Calculated properties

crystal	symmetry	system	method	remark	result
Pd5Ag	Cmmm	(010) surface, 5.9 Å film	r²SCAN	-	work function 5.11 eV
ordered Mo0.5W0.5PtPd	Pmm2	-	PBEsol	-	density of states within about 0.4 eV of the Fermi level 0.573 states/eV per atom
Sc4In2Al2ON7	Cm	middle one of the dopant pairs	N12	doubtful: it includes the strain energy of another functional's geometry	interaction energy of the pair (negative for attraction) 0.285 eV
(1 1 0)-oriented Au2Ag7Ga2 surface	C2/m	4.6 Å thick layer	PBEsol	-	work function 4.48 eV
Ag2Zn7	P-31m	Ni atom occupying an Ag lattice site, 1 of 6 replaced	LDA	-	density of states within about 0.4 eV of the Fermi level 0.287 states/eV per atom
Pd6Sn2Si	P-62m	(10-10) surface, 12.0 Å film	PET-MAD-S 1.6 (machine-learned potential)	-	surface energy 1.29 J/m2
TiVMoCo	F-43m	(110) surface, 10.5 Å film	r²SCAN	-	density of states within about 0.2 eV of the Fermi level 0.771 states/eV per atom
ordered InTe0.25Se0.375S0.375	-	2D slab	vdW-DF2	doubtful	ionization energy 5.74 eV